{"formula": "carborundum", "sg": "P6̄m2", "xc": "PET-MAD-S 1.6 (machine-learned potential)", "E − E(R3m) [meV per atom]": 1412}